First-principles data

According to r2SCAN shifted to the HSE06 gap, Cs3ErF6 (C2/m) (remark: 4f levels left out) has a photon energy at which the direct absorption coefficient reaches 1 μm⁻¹ of 8.38 eV, a theoretical excess of the optical onset over the energy gap of 0.22 eV, a photon energy at which the direct absorption coefficient reaches 10 μm⁻¹ of 9.48 eV, an α<sub>direct</sub> at λ = 589 nm of 0.00 per μm and a η<sub>max</sub> of an ideal 0.5 μm thick solar cell (direct transitions only) of 0.0 %.
At the r²SCAN level, Fe<sub>2</sub>YLaSi<sub>4</sub> (Pm, monoclinic) (remark: metallic, and in good metals electrons carry most of the heat) shows a B/G ratio of 1.49, a longitudinal acoustic velocity of 5.85 km s⁻¹, a transverse sound velocity of 3.48 km s⁻¹, a Debye-averaged speed of sound of 3.85 km s⁻¹, a Debye temperature (Θ<sub>D</sub>) of 443 K and a minimum lattice thermal conductivity of 1.1 W/m·K.
According to r²SCAN, La6AgIn2 (P-62m) has a plasma energy of 2.09 eV, a v<sub>F</sub>,rms of 2.37 ×10⁵ m/s, a ρλ of 30.7 ×10⁻¹⁶ Ω m², an ω<sub>p</sub>,min of 1.51 eV, a ħω_p (max) of 2.92 eV and an electrical resistivity times electron mean free path (ρ·λ) for transport along the best axis of 17.4 ×10⁻¹⁶ Ω m².
At the r2SCAN shifted to the HSE06 gap level, V<sub>2</sub>Sr<sub>3</sub>H<sub>2</sub>O<sub>5</sub> (Immm, orthorhombic) shows a refractive index along the a axis at 589 nm of 2.12, a refractive index along the b axis at 589 nm of 2.21 and an index of refraction for c-polarized light (589 nm) of 2.16.
According to r²SCAN, K5Eu2Si4O13F (P21/m) has a number of electrons in occupied 3p states per Si atom of 0.9, an occupied Si 3p band center relative to the valence band maximum of -4.22 eV, a number of electrons in occupied 2p states per O atom of 5.1, an occupied O 2p band center relative to the valence band maximum of -2.55 eV, a number of electrons in occupied 2p states per F atom of 5.7 and an occupied F 2p band center relative to the valence band maximum of -3.55 eV.
According to r²SCAN, Mg<sub>2</sub>SrBaF<sub>8</sub> (I-4, tetragonal) has an ab-plane effective electron mass of 0.53 m0 and an electron effective mass along [001] of 0.55 m0.
At the r²SCAN level, SnIr<sub>2</sub>Y<sub>6</sub> (Immm, orthorhombic) shows a lightness in the CIE L*a*b* color space of 77, a CIELAB a* of -1, a b* value of 4 and a chroma C* of 4.
At the r2SCAN+rVV10 level, TlRb<sub>2</sub>Sb<sub>2</sub> (C2/m, monoclinic) shows a Tl-site V<sub>zz</sub> of -16.0 ×10²¹ V/m² and an asymmetry parameter of the electric field gradient at Tl of 0.80.
At the r²SCAN level, ScPd9Zn2 (P4/mmm) shows an average Bader volume per Sc atom of 9.7 Å3, an average Bader volume per Pd atom of 16.3 Å3 and an average Bader volume per Zn atom of 11.3 Å3.
At the r2SCAN+rVV10 level, Ta<sub>3</sub>TeCl<sub>7</sub> (P-3m1, trigonal) shows an average Bader volume per Ta atom of 13.7 Å3, an average Bader volume per Te atom of 36.6 Å3 and an average Bader volume per Cl atom of 25.5 Å3.
According to r2SCAN+rVV10, La6CP2S3 (C2/m) has an ε<sub>1</sub> at 633 nm of 5.3 and an imaginary part of the relative permittivity at 633 nm of 2.3.
At the r²SCAN level, Zn<sub>2</sub>V<sub>5</sub>C<sub>3</sub> (R-3m, rhombohedral) shows an average V Bader charge of 1.27 e, an average Zn Bader charge of -0.53 e and an average C Bader charge of -1.76 e.
According to r²SCAN, Ag<sub>3</sub>LaF<sub>12</sub> (R-3c, rhombohedral) has a shortest Ag–F bond length of 1.92 angstrom and a shortest La–F bond length of 2.51 angstrom.
According to r2SCAN+rVV10, TiBaS<sub>4</sub> (C2/c, monoclinic) has a V/N of 27.4 A^3/atom.
According to r²SCAN, Ba2Au2Sn3 (Cmcm) has an ε<sub>1</sub> at 633 nm of 2.5 and an imaginary part of the relative permittivity at 633 nm of 19.
At the r2SCAN+U level, NpTlNaCl<sub>5</sub> (C2/c, monoclinic) shows a shortest Na–Cl bond length of 2.64 angstrom, a shortest Np–Cl bond length of 2.74 angstrom and a shortest Tl–Cl bond length of 3.16 angstrom.
According to r²SCAN, Rh<sub>5</sub>FeTi<sub>4</sub> (P4/mmm, tetragonal) has a shortest Ti–Rh bond length of 2.59 angstrom and a shortest Fe–Rh bond length of 2.64 angstrom.
At the r2SCAN+rVV10 level, C<sub>24</sub>H<sub>32</sub>N<sub>2</sub>NiO<sub>10</sub> (P-1, triclinic) shows a magnetisation μ<sub>0M</sub> of 0.039 T.
According to r²SCAN, Al<sub>2</sub>GaCu (P4/mmm, tetragonal) has a ΔE<sub>f</sub> of -0.05 eV per atom.
According to r²SCAN, SmRu₂P₂ (I4/mmm) (remark: metallic, and in good metals electrons carry most of the heat) has a B/G ratio of 1.51, a longitudinal acoustic velocity of 5.78 km s⁻¹, a transverse sound velocity of 3.43 km s⁻¹, a Debye-averaged speed of sound of 3.80 km s⁻¹, a Debye temperature (Θ<sub>D</sub>) of 449 K and a minimum lattice thermal conductivity of 1.1 W/m·K.
At the HSE06 level, stannite Cu2HgGeTe4 (I-42m) shows a theoretical smallest direct gap of 0.42 eV, a theoretical energy gap including spin-orbit interaction of 0.13 eV and a theoretical minimum direct band gap with spin-orbit coupling of 0.17 eV.
According to r2SCAN+rVV10, TiVAt6 (P-31m) has a splitting between the top valence band and the next same-spin band of 0.00 eV.
According to r²SCAN, Ru<sub>2</sub>ScGe (P4/mmm, tetragonal) has a ΔE<sub>f</sub> of -0.57 eV per atom.
According to r²SCAN, InPdBa<sub>3</sub> (C2/m, monoclinic) has a shear modulus of elasticity of 8.3 GPa, a Young's modulus E of 21.8 GPa, a Poisson's ratio (μ) of 0.31, a crystallographic density D<sub>x</sub> of 5.11 g/cc, a modulus of hydrostatic compression of 19.0 GPa and a universal anisotropy index (5G_V/G<sub>R</sub> + K<sub>V</sub>/K<sub>R</sub> − 6) of 0.97.